{"formula": "a-HfO2 (6.7 F/nm²)", "case": "surface Hf atom (bonded to 6 O, and to F of the adsorbate; 3.7 Å below the adsorbate-free surface's top heavy atom) beside intact adsorbed WF6, coverage = 0.84/nm2", "xc": "PBEsol ΔSCF on r²SCAN+rVV10 geometries", "remark": "its lab check passed, but had no case like this; one small patch, and a learned potential made the glass; the surface is metastable, as it has a lower form; a bond of the surface opens; less sure for a transition metal in a compound", "Hf 4f7/2 binding energy shift relative to the substrate peak [eV]": 0.34}